Calculated properties

- C14H24Cu2O18 (P-1): r2SCAN+rVV10 shifted to the HSE06 gap direct absorption onset at α = 1 μm⁻¹ 3.61 eV, calculated blueshift of the absorption onset from the bandgap 0.11 eV, direct absorption onset at α = 10 μm⁻¹ 4.57 eV, direct contribution to the absorption coefficient at 589 nm 0.00 per μm, maximum theoretical PV efficiency for a 0.5-micrometer-thick absorber (direct absorption only) 0.5 %
- Hf(P2S6)2 (I41/a): r2SCAN shifted to the HSE06 gap direct absorption onset at α = 1 μm⁻¹ 2.94 eV, calculated blueshift of the absorption onset from the bandgap 0.07 eV, direct absorption onset at α = 10 μm⁻¹ 3.37 eV, direct contribution to the absorption coefficient at 589 nm 0.00 per μm, maximum theoretical PV efficiency for a 0.5-micrometer-thick absorber (direct absorption only) 4.8 %
- V2O5 (Cmcm): r2SCAN+rVV10 shifted to the HSE06 gap direct absorption onset at α = 1 μm⁻¹ 4.08 eV, calculated blueshift of the absorption onset from the bandgap 0.38 eV, direct absorption onset at α = 10 μm⁻¹ 4.13 eV, direct contribution to the absorption coefficient at 589 nm 0.00 per μm, maximum theoretical PV efficiency for a 0.5-micrometer-thick absorber (direct absorption only) 0.0 %
- CeCs2Np3O12 (R-3m): r2SCAN shifted to the HSE06 gap direct absorption onset at α = 1 μm⁻¹ 4.34 eV, calculated blueshift of the absorption onset from the bandgap 0.98 eV, direct absorption onset at α = 10 μm⁻¹ 4.43 eV, direct contribution to the absorption coefficient at 589 nm 0.00 per μm, maximum theoretical PV efficiency for a 0.5-micrometer-thick absorber (direct absorption only) 0.3 %
- C8H10CdK2N2 (C2/c): r2SCAN+rVV10 shifted to the HSE06 gap direct absorption onset at α = 1 μm⁻¹ 6.38 eV, calculated blueshift of the absorption onset from the bandgap 0.22 eV, direct absorption onset at α = 10 μm⁻¹ 6.51 eV, direct contribution to the absorption coefficient at 589 nm 0.00 per μm, maximum theoretical PV efficiency for a 0.5-micrometer-thick absorber (direct absorption only) 0.0 %
- CuF3 (C2/m): r2SCAN+rVV10 shifted to the HSE06 gap direct absorption onset at α = 1 μm⁻¹ 4.01 eV, calculated blueshift of the absorption onset from the bandgap 0.19 eV, direct absorption onset at α = 10 μm⁻¹ 4.25 eV, direct contribution to the absorption coefficient at 589 nm 0.00 per μm, maximum theoretical PV efficiency for a 0.5-micrometer-thick absorber (direct absorption only) 0.1 %
- Ba2BrLuO3 (P4/nmm): r2SCAN shifted to the HSE06 gap direct absorption onset at α = 1 μm⁻¹ 5.80 eV, calculated blueshift of the absorption onset from the bandgap 0.92 eV, direct absorption onset at α = 10 μm⁻¹ 6.40 eV, direct contribution to the absorption coefficient at 589 nm 0.00 per μm, maximum theoretical PV efficiency for a 0.5-micrometer-thick absorber (direct absorption only) 0.0 %
- Be2MgO6Te (C2/c): r2SCAN shifted to the HSE06 gap direct absorption onset at α = 1 μm⁻¹ 5.04 eV, calculated blueshift of the absorption onset from the bandgap 0.70 eV, direct absorption onset at α = 10 μm⁻¹ 5.80 eV, direct contribution to the absorption coefficient at 589 nm 0.00 per μm, maximum theoretical PV efficiency for a 0.5-micrometer-thick absorber (direct absorption only) 0.0 %
- Cl6CuKSc (C2): r2SCAN+rVV10 shifted to the HSE06 gap direct absorption onset at α = 1 μm⁻¹ 3.13 eV, calculated blueshift of the absorption onset from the bandgap 0.25 eV, direct absorption onset at α = 10 μm⁻¹ 3.86 eV, direct contribution to the absorption coefficient at 589 nm 0.00 per μm, maximum theoretical PV efficiency for a 0.5-micrometer-thick absorber (direct absorption only) 1.3 %
- Cl4K2V (I4/mmm): r2SCAN+U+rVV10 shifted to the HSE06 gap direct absorption onset at α = 1 μm⁻¹ 5.45 eV, calculated blueshift of the absorption onset from the bandgap 1.45 eV, direct absorption onset at α = 10 μm⁻¹ 5.54 eV, direct contribution to the absorption coefficient at 589 nm 0.00 per μm, maximum theoretical PV efficiency for a 0.5-micrometer-thick absorber (direct absorption only) 0.0 %
- C11H13N3O8 (P-1): r2SCAN+rVV10 shifted to the HSE06 gap direct absorption onset at α = 1 μm⁻¹ 4.42 eV, calculated blueshift of the absorption onset from the bandgap 0.27 eV, direct absorption onset at α = 10 μm⁻¹ 5.24 eV, direct contribution to the absorption coefficient at 589 nm 0.00 per μm, maximum theoretical PV efficiency for a 0.5-micrometer-thick absorber (direct absorption only) 0.0 %
- MnC4N6 (Pnnm): r2SCAN shifted to the HSE06 gap direct absorption onset at α = 1 μm⁻¹ 5.00 eV, calculated blueshift of the absorption onset from the bandgap 0.09 eV, direct absorption onset at α = 10 μm⁻¹ 5.44 eV, direct contribution to the absorption coefficient at 589 nm 0.00 per μm, maximum theoretical PV efficiency for a 0.5-micrometer-thick absorber (direct absorption only) 0.0 %